- WTiO$_4$ (space group P-6m2), constrained to the WMoO$_4$ lattice: PBE+D3(BJ) mean nearest-neighbour (NN) spacing 2.012 Å, mean bond length between the Ti site and its 6 nearest neighbours 1.984 Å
- cubic BaTiO$_3$ (space group Pm-3m), (001) biaxial strain, ε = +2.4%: GGA-PBEsol E$_{strained}$ − E$_{unstrained}$ 14.15 meV per atom, average of the two in-plane principal stresses (tension taken as positive) 7.480 GPa
- ZrSnS4, sheet, +2% uniaxial strain in its plane, at right angles to a shortest lattice vector: GGA-PBE ionization potential 6.56 eV
- R-Nb$_2$O$_5$, uniaxial [100] strain of +1%: GGA-PBE average electron effective mass 0.57 m_e; vs observed: Nb2O5 (α): electron mass 4 m_e (oxygen-deficient, n-type, Seebeck effect)
- Fe2Co2Ni (space group R3m): SevenNet-0 (machine-learned potential) volume per atom 11.2 Å³/atom
- beta-FeB (space group Pnma), (001) biaxial strain, ε = -1%: MACE-MPA-0 (machine-learned potential) E$_{strained}$ − E$_{unstrained}$ 2.415 meV per atom, average of the two in-plane principal stresses (tension taken as positive) -5.069 GPa
- AgCuSn (space group I4mm), at p = 16 GPa: GGA-PBEsol N(E) within ~0.2 eV of E$_F$ 0.241 states/eV per atom, avg. Fermi velocity v$_F$ 11.02 10⁵ m/s
- In$_2$GaAlSbAs$_3$ (space group Pmm2), uniaxial [010] strain of -1%: GGA-PBEsol E$_{strained}$ − E$_{unstrained}$ 0.766 meV per atom, applied uniaxial stress (σ > 0 for tension) -0.825 GPa
- Ge2SSe3 (space group C2): GGA-PBE shortest Ge–neighbor distance in the first coordination shell 2.262 Å, distance from Ge to its farthest first-shell neighbor 2.402 Å
- EuPd$_2$Ge$_2$ (space group P4/nmm): PET-OMat-S (machine-learned potential) volume per atom 19.7 Å³/atom
- CdHg2ZnTe4 (space group Pmm2), -1.2% uniaxial strain along [001]: r²SCAN distance from Hg to its farthest first-shell neighbor 2.841 Å, avg. transverse strain ε$_T$ 0.461 %
- Mn$_2$Ni$_2$Au$_2$Ge$_7$ (space group C2/m): GGA-PBE max. atomic spin moment m$_s$ 2.460 Bohr magnetons
- Cd$_2$Hg$_3$Se$_3$Te$_2$ (space group R3m): TPSS (remark: doubtful: it includes the strain energy of another functional's geometry) ΔH$_f$ -0.27 eV atom⁻¹
- PtPbCSn (space group P3m1), at 12 GPa: RPBE N(E) within ~0.2 eV of E$_F$ 0.435 states/eV per atom
- Li$_3$Mn$_3$O$_4$F$_4$ (space group C2/m): r²SCAN net magnetic moment μ 0.86 μB per atom
- chalcostibite-type CuSbSe$_2$: HSE06+D3(BJ) theoretical E$_g$^dir 1.313 eV
- Ag$_2$PbO$_2$ (space group C2/c), (001) biaxial strain, ε = +1.5%: vdW-DF-cx theoretical E$_g$^dir 1.217 eV
- Zn$_2$SnGeO$_6$ (space group R3), (0001) biaxial strain, ε$_∥$ = +2%, ε$_⊥$ = 0: HSE06@PBE theoretical VBM–CBM gap 3.02 eV
- rhombohedral TiAlO3 (space group No. 161): MS2 theoretical VBM–CBM gap 0.00 eV
- CdInAlTe$_4$, freestanding sheet: HSE06@PBE theoretical E$_g$^dir 0.974 eV
- CaCdZn$_{10}$ (space group P6/mmm), uniaxial [11-20] strain of +3.6%: GGA-PBE (remark: doubtful) E$_{strained}$ − E$_{unstrained}$ 0.389 meV per atom
- SbScS2Te (space group Imm2): PET-OMAD-S (machine-learned potential) lowest ω$_{opt}$(Γ) (< 0 if imaginary) -80.43 1/cm
- LaScO3 (space group P63/mmc), +3% uniaxial strain along [0001]: GGA-PBEsol lowest ω$_{opt}$(Γ) (< 0 if imaginary) 74.34 1/cm, ⟨ε$_∞$⟩ 4.477
- ordered ZnSe$_{0.25}$Te$_{0.75}$ (space group R3m): GGA-PBE directionally averaged hole effective mass (harmonic mean) 0.180 m_e